Crystal & Space group & Method & Remark & Result \\
\hline
orthorhombic FeB(001) deposited on fcc Cu(100) & - & r2SCAN+rVV10 & - & work of separation 3.43 J/m2; shortest distance across the interface 2.03 Å; work function difference (film minus the substrate) 0.169 eV \\
tetragonal ZnF₂(100) deposited on tetragonal TeO₂(101) & - & r2SCAN+rVV10 & - & work of separation 0.502 J/m2; shortest distance across the interface 2.00 Å; interface dipole 1.06 eV \\
hexagonal BN(0001) deposited on hexagonal WS₂(0001) & - & r2SCAN+rVV10 & - & work of separation 0.374 J/m2; shortest distance across the interface 3.18 Å; interface dipole -0.171 eV \\
Sc₂Mg₂N & R3̄m, rhombohedral & vdW-DF-cx & - & volume per atom 18 Å3/atom \\
Sc₆In₂B & Fm3̄m, cubic & r2SCAN & - & volume per atom 22 Å3/atom \\
film of Ag(111) on Sc₂Si₂O₇(111) & - & r2SCAN+rVV10 with HSE06 band edges & - & n-type Schottky barrier height 2.24 eV \\
ThTa₃Ni₂ & P6/mmm, hexagonal & r2SCAN & - & formation energy 0.1 eV/atom \\
amorphous BaZrO3 on 4H-SiC & - & r2SCAN with hybrid band edges & a learned potential made the glass & valence band offset (barrier for holes) 1.98 eV \\
cubic SrS(100)/rhombohedral CaCN₂(112̄0) & - & r2SCAN+rVV10 with HSE06 band edges & - & valence band offset ΔEv (positive if lower in the substrate) 0.723 eV; conduction band offset ΔEc (positive if lower in the substrate) -0.714 eV \\
FeB-type YPt (102) surface & Pnma, orthorhombic & r2SCAN & - & work function 3.3 eV \\
hexagonal CuScO₂(101̄0)/rhombohedral AgScO₂(0001) & - & r2SCAN+rVV10 with HSE06 band edges & - & valence band offset ΔEv (positive if lower in the substrate) -1.70 eV; conduction band offset ΔEc (positive if lower in the substrate) -1.57 eV \\
1L HfS₂ on an IrO₂(110) electrode & - & r2SCAN+rVV10 & - & Wad (unrelaxed) 0.381 J/m2; vertical distance between the monolayer and the surface 2.31 Å; contact work function 6.01 eV; change in E_vac after adding the 2D layer -0.166 eV \\
Ni with V in solid solution (600 K) & - & r2SCAN & - & grain boundary segregation free energy -0.190 eV; E_seg at the most stable site -0.264 eV; ΔV per solute atom 1.74 Å^3 \\
Al₀.₉Si₀.₁O₀.₃₄N₀.₈/4H-SiC interface & - & dielectric-dependent PBE0 & a learned potential made the glass & computed Eg of the dielectric 4.52 eV \\
monoclinic Ta₂Se₃(101̄)/trigonal La₂O₃(0001) interface & - & r2SCAN+rVV10 with HSE06 band edges & this method failed a lab check: a barrier's change between two metals on one substrate & n-type Schottky barrier height 2.51 eV; p-type Schottky barrier height 2.77 eV \\
trigonal Ti₂C & R3̄m, rhombohedral & r2SCAN & - & calculated density 4.52 g/cc; formation energy with respect to competing phases 20 meV atom⁻¹; cohesive energy of the solid 6.39 eV/atom; electronic density of states at the Fermi level N(EF) 0.67 per eV per atom \\